Calculated properties

At the r²SCAN level, Sn4IrRh3Sr2 in P-4m2 shows a spectral reflectance R(λ) at 450 nm of 46 %, a spectral reflectance R(λ) at 550 nm of 55 %, a spectral reflectance R(λ) at 633 nm of 57 % and a spectral reflectance R(λ) at 650 nm of 60 %. According to r²SCAN+rVV10, AuAgCs4Sb2 in C2/m has a calculated SOC-corrected minimum direct gap of 1.40 eV. At the r²SCAN+U level, TiScLi2O4 in Imm2 shows a nearest-neighbour Ti–O distance of 2.03 angstrom, a nearest-neighbour Li–O distance of 2.04 angstrom and a nearest-neighbour Sc–O distance of 2.05 angstrom. At the r²SCAN level, ZnCu2La5 in I4/mcm shows a V/N of 27.8 Å³ per atom.